DFT results

Mn substituting for Si at the Σ11 (113)[1-10] symmetric tilt grain boundary in fluorite NiSi2, substituting on the most compressed Si site, one solute atom per 0.72 nm²
functional: r2SCAN
remark: not checked against measurements
segregation energy relative to a substitutional site in bulk NiSi2 (negative = favorable segregation): 0.33 eV

Sb replacing Si at the NiSi2(111)/TiN(111) coincidence interface (Si-terminated NiSi2, N-terminated TiN), Γ = 1/0.88 atoms/nm², 7:12 interface supercell, twisted by 10.9°, TiN lattice strained -2.8% and -2.8%
functional: RPBE
remark: not checked against measurements; an idealized interface, with no sites tried inside the TiN
minimum segregation energy over all sites, relative to a substitutional site in bulk NiSi2 (negative if bound): -1.16 eV